Calculated properties

Within r²SCAN+rVV10, CsNaHfCl$_6$ (F$\bar{4}$3m, No. 216) is found to have a calculated band gap of 4.46 eV.
Within DFT-HSE06, Rb$_2$YbF$_4$ (Cmce, No. 64) is found to have a calculated least direct gap of 0.77 eV.
Within DFT-r2SCAN, ZrPtAl (Pnma, No. 62) is found to have an energy of formation of -1.13 eV/atom.
Within DFT-r2SCAN, Ra$_3$FeO$_5$ (I4/mcm, No. 140) is found to have a volume of 18.7 Å³/atom.
Pr$_2$Fe$_3$Co$_6$Si$_9$ (I4/mmm, No. 139) was studied in DFT-r2SCAN, where its volume equals 12.9 Å³/atom.
Within rev-vdW-DF2, Pb2Bi2O4S (P2/m) is found to have a volume of 21.9 Å³/atom.
RbLaF$_4$ (Pnma, No. 62) was studied in DFT-HSE06, where its calculated least direct gap equals 9.12 eV, its density equals 4.89 g/cm³ and its energy above competing phases equals -18 meV/atom.
Within DFT-r2SCAN, SrEuOs4P4 (P4/mmm) is found to have a density of 10.24 g/cm³, an energy above competing phases of 1 meV/atom, a cohesive energy of 5.77 eV/atom and a states at Fermi level of 0.37 per eV per atom.
Within r²SCAN+rVV10, Sr$_2$CdBi$_2$ (Cmc2$_1$, No. 36) is found to have an energy of formation of -0.89 eV/atom.
Within r²SCAN+rVV10, CuAlCl4 (I-4) is found to have a density of 2.76 g/cm³, an energy above competing phases of 7 meV/atom and a cohesive energy of 3.63 eV/atom.
Cu$_5$Fe$_3$S$_6$Cl$_2$ (I$\bar{4}$3m, No. 217) was studied in DFT-r2SCAN, where its largest atomic moment equals 3.35 μB, its magnetisation equals 0.00 T and its lead of parallel spins over the best other order equals -399 meV per magnetic atom.
CaLu$_2$O$_2$F$_4$ (P$\bar{3}$m1, No. 164) was studied in DFT-HSE06, where its calculated band gap equals 6.77 eV.
Within r²SCAN+rVV10, ordered CsBa$_{0.5}$Sr$_{0.5}$Sb (P4/nmm, No. 129) is found to have a density of 4.13 g/cm³, an energy above competing phases of 28 meV/atom and a cohesive energy of 2.87 eV/atom.
LaNbSe$_2$Br$_5$ (F222, No. 22) was studied in r²SCAN+D4, where its calculated band gap equals 1.64 eV.
Within DFT-r2SCAN, Ni$_3$Bi$_2$Se$_2$ (R$\bar{3}$c, No. 167) is found to have an energy of formation of -0.16 eV/atom.
Within DFT-r2SCAN, RhSe (P6$_3$/mmc, No. 194) is found to have a bulk modulus of 151 GPa.
Within r²SCAN+U, Ni$_2$O$_2$(OH) (C2/m, No. 12) is found to have a calculated least direct gap of 1.03 eV.
Li2Ni3RuO8 (P-1) was studied in r²SCAN+U, where its density equals 4.90 g/cm³ and its energy above competing phases equals 87 meV/atom.
Within DFT-HSE06, Ba2TeSe3 (P21) is found to have a calculated band gap of 1.36 eV.
MnRuO4 (I41md) was studied in DFT-HSE06, where its calculated band gap equals 1.24 eV.
Within DFT-r2SCAN, Cd2CrOsO6 (R3) is found to have a volume of 12.0 Å³/atom.
Li4PtHgGe2 (No. 160) was studied in DFT-r2SCAN, where its energy of formation equals -0.49 eV/atom.
Within DFT-HSE06, SiOS (Cmc21) is found to have a calculated band gap of 4.91 eV.
Within r²SCAN+rVV10, CdV$_2$O$_5$Cl$_2$ (C2/m, No. 12) is found to have a calculated band gap of 0.90 eV.
Within r²SCAN+rVV10, Cs$_2$TcI$_6$ (P$\bar{3}$m1, No. 164) is found to have a volume of 41.1 Å³/atom.
Li$_2$BeH$_4$ (F$\bar{4}$3m, No. 216) was studied in DFT-r2SCAN, where its net moment equals 0.00 μB/atom.
Ca$_5$La$_2$C (P6$_3$/mmc, No. 194) was studied in DFT-PBE, where its volume equals 36.4 Å³/atom.
KCrSn$_2$O$_6$ (P6$_3$/mcm, No. 193) was studied in DFT-r2SCAN, where its largest atomic moment equals 2.44 μB, its magnetisation equals 0.00 T and its lead of parallel spins over the best other order equals -12 meV per magnetic atom.
MnAlBO4 (Pnma) was studied in r²SCAN+U, where its largest atomic moment equals 4.21 μB, its magnetisation equals 0.00 T and its lead of parallel spins over the best other order equals -13 meV per magnetic atom.
CoRuSb$_4$ (C2/m, No. 12) was studied in DFT-r2SCAN, where its energy above competing phases equals 30 meV/atom and its states at Fermi level equals 0.068 per eV per atom.
double perovskite La$_2$CoMnO$_6$ (P2$_1$/c, No. 14) was studied in DFT-HSE06, where its calculated least direct gap equals 3.28 eV and its density equals 6.89 g/cm³.
Within DFT-r2SCAN, Ti$_3$VB$_5$O (Cmcm, No. 63) (treated as non-magnetic) is found to have an energy of formation of -1.37 eV/atom.